* NV⁻ in 3C-SiC with cap Ge+Ge and back C at (−2, −2, +0.5)% strain: ΔSCF r2SCAN with Berry-phase dipoles linear Stark dipole along the z axis 0.899 D